Simulation summary

When ZnAl2S4 (P63mc) is measured, the density is 2.6 g/cm³. When ZnAl2S4 (space group R-3m) is calculated with r²SCAN+D3(BJ), the ρ is 2.951 g/cm^3, the avg. NN distance r_NN is 2.249 angstrom, the lattice parameter a is 3.647 angstrom and the average of the 6 shortest interatomic distances from the Zn site is 2.479 angstrom.

We ran r²SCAN on SnPbC2Si8 (space group P1) and found that its ρ is 4.338 g/cm^3, its avg. NN distance r_NN is 2.125 angstrom, its lattice parameter a is 6.526 angstrom, its length of lattice vector b is 6.551 angstrom, its unit cell dimension c is 6.565 angstrom and its mean C–neighbor distance (4 nearest neighbors) is 2.057 angstrom.

We ran r²SCAN on YCuIn3 (space group I4mm, #107) and found that its ρ is 7.298 g/cm^3, its avg. NN distance r_NN is 2.701 angstrom, its lattice parameter a is 4.365 angstrom, its unit cell dimension c is 11.87 angstrom and its average of the 16 shortest interatomic distances from the Y site is 3.505 angstrom.

We ran HSE06+D3 on I3F (space group Cmc21) and found that its ρ is 4.249 g/cm^3, its avg. NN distance r_NN is 2.395 angstrom, its lattice parameter a is 8.079 angstrom, its length of lattice vector b is 9.410 angstrom, its unit cell dimension c is 8.219 angstrom and its mean first-shell distance ⟨R⟩ for the I site is 2.527 angstrom.

We ran r²SCAN on Nb2Ru2CN3 (space group P2/m, #10) and found that its ρ is 8.875 g/cm^3, its avg. NN distance r_NN is 2.108 angstrom, its lattice parameter a is 5.084 angstrom, its length of lattice vector b is 2.969 angstrom, its unit cell dimension c is 5.491 angstrom and its β angle of the conventional unit cell is 93.68 degrees.

When Ba2Te3S (space group P1, #1) is calculated with r²SCAN, the ρ is 4.914 g/cm^3, the lattice parameter a is 5.199 angstrom, the length of lattice vector b is 5.834 angstrom and the unit cell dimension c is 8.933 angstrom.

When Ca2Pd4SiGeAs2 (space group Amm2) is calculated with r²SCAN, the ρ is 6.832 g/cm^3, the avg. NN distance r_NN is 2.564 angstrom, the unit cell dimension c is 10.15 angstrom, the mean Si–neighbor distance (5 nearest neighbors) is 2.398 angstrom and the mean Ge–neighbor distance (5 nearest neighbors) is 2.492 angstrom.

When SnSbO2I (space group I4mm) is calculated with HSE06, the ρ is 6.342 g/cm^3, the avg. NN distance r_NN is 2.472 angstrom, the lattice parameter a is 3.868 angstrom, the unit cell dimension c is 13.98 angstrom and the average of the 4 shortest interatomic distances from the Sn site is 2.300 angstrom.